Simulation summary

Q: What does rev-vdW-DF2 give for a 2D sheet of Lu2CAt2 (space group P-3m1) (3 layers)?
A: The vacuum work function is 4.2 eV.

Q: What does HSE06 give for the PtCaSi (010) surface (space group Pnma) (8.7 Å film)?
A: The vacuum work function is 3.5 eV.

Task: estimate the r2SCAN result for the IrY2Si2 (100) surface (space group P4/mbm) (9.7 Å film).
Answer: vacuum work function 3.3 eV

Task: estimate the PBEsol result for the (110) surface of InNiSb (space group F-43m) (10.9 Å film).
Answer: vacuum work function 4.5 eV